Calculated properties

| Formula | Space group | Case | Theory | Result |
|---|---|---|---|---|
| NbFeCo3Cu3 | P-4m2 | -3.6% uniaxial strain along [001], other dimensions held | PBEsol | average distance from each atom to its closest neighbor 2.461 Å; shortest Nb–neighbor distance in the first coordination shell 2.530 Å; largest Nb–ligand distance in the first coordination shell 2.554 Å |
| Zn$_6$MoWN$_8$ | Pm, no. 6 | (010) plane strained biaxially by +1.5%, remaining dimensions unchanged | r²SCAN | average distance from each atom to its closest neighbor 1.942 Å; shortest W–neighbor distance in the first coordination shell 1.873 Å; largest W–ligand distance in the first coordination shell 1.891 Å |
| Cs$_2$SnGeBr$_3$Cl$_3$ | Pmmm, no. 47 | (001) plane strained biaxially by +3%, remaining dimensions unchanged | PBEsol | average distance from each atom to its closest neighbor 2.965 Å; shortest Cl–neighbor distance in the first coordination shell 2.581 Å; largest Cl–ligand distance in the first coordination shell 2.821 Å |
| LuNi4Sn | F-43m | +1% biaxial strain in the (001) plane, other dimensions held | PBEsol | average distance from each atom to its closest neighbor 2.583 Å; shortest Ni–neighbor distance in the first coordination shell 2.444 Å; largest Ni–ligand distance in the first coordination shell 2.463 Å |
| W$_3$S$_4$Se$_2$ | - | isolated sheet, both in-plane lattice constants changed by +4.5% | PBEsol | average distance from each atom to its closest neighbor 2.455 Å; thickness d from the bottommost to the topmost atom 3.202 Å; shortest S–neighbor distance in the first coordination shell 2.417 Å; largest S–ligand distance in the first coordination shell 2.440 Å |
| SnSeS | - | isolated sheet, both in-plane lattice constants changed by +3% | LDA | average distance from each atom to its closest neighbor 2.629 Å; thickness d from the bottommost to the topmost atom 3.137 Å; shortest Se–neighbor distance in the first coordination shell 2.698 Å; largest Se–ligand distance in the first coordination shell 2.701 Å |
| YLuTa$_2$O$_8$ | C2, no. 5 | +3% axial strain along [010] at fixed cross-section | r²SCAN | average distance from each atom to its closest neighbor 1.963 Å; shortest Ta–neighbor distance in the first coordination shell 1.869 Å; largest Ta–ligand distance in the first coordination shell 1.951 Å |
| Ni3CuBi2 | P-6m2 | on the lattice of Ni3CuIn2 | PBE | average distance from each atom to its closest neighbor 2.555 Å; mean bond length between the Bi site and its 11 nearest neighbours 2.713 Å |
| Hf$_3$ZrO$_8$ | P-42m, no. 111 | (001) plane strained biaxially by +2%, remaining dimensions unchanged | PBEsol | average distance from each atom to its closest neighbor 2.073 Å; shortest Hf–neighbor distance in the first coordination shell 2.062 Å; largest Hf–ligand distance in the first coordination shell 2.077 Å |
| Bi$_2$RuFeO$_6$ | R3, no. 146 | [1-100]–[0001] shear strain: +4.5% | PBEsol | average distance from each atom to its closest neighbor 2.062 Å; shortest Fe–neighbor distance in the first coordination shell 1.953 Å; largest Fe–ligand distance in the first coordination shell 2.186 Å |
| HfMoTe$_4$ | Pm, no. 6 | at the lattice parameters of TiMoTe$_4$ | PBE+D3(BJ) | average distance from each atom to its closest neighbor 2.756 Å; mean bond length between the Hf site and its 8 nearest neighbours 2.885 Å |
| SrCaAlTaO$_6$ | F-43m, no. 216 | at the lattice parameters of SrCaFeTaO$_6$ | PBEsol | average distance from each atom to its closest neighbor 2.113 Å; mean bond length between the Al site and its 6 nearest neighbours 1.938 Å |
| HgLaTe$_2$ | R-3m, no. 166 | at the lattice parameters of KLaTe$_2$ | PBE | average distance from each atom to its closest neighbor 3.344 Å; mean bond length between the Hg site and its 6 nearest neighbours 3.572 Å |
| CrSiTe3 | - | sheet, +2% biaxial strain in its plane | PBE | average distance from each atom to its closest neighbor 2.557 Å; thickness d from the bottommost to the topmost atom 3.384 Å; shortest Cr–neighbor distance in the first coordination shell 2.803 Å; largest Cr–ligand distance in the first coordination shell 2.803 Å |
| VFeC | P3m1 | +1.6% uniaxial strain along [0001], other dimensions held | PBEsol | average distance from each atom to its closest neighbor 1.934 Å; shortest C–neighbor distance in the first coordination shell 1.902 Å; largest C–ligand distance in the first coordination shell 1.999 Å |
| ScPb$_2$NbO$_6$ | Amm2, no. 38 | (100) plane strained biaxially by -4.5%, remaining dimensions unchanged | PBE | average distance from each atom to its closest neighbor 2.039 Å; shortest Sc–neighbor distance in the first coordination shell 1.974 Å; largest Sc–ligand distance in the first coordination shell 2.133 Å |